Computed values

Compound, Space group, System, Theory, Cluster-expansion antisite content at 1000 K based on a machine-learning force field [%], Ordering energy from an MLIP-based cluster expansion [meV/atom]
Al1 Au6 C1 V2, "P2/m, #10", pair: Al Au, "PET-OMATPES, in a cluster expansion on structures that the potential relaxed and DFT didn't", 85.7, -7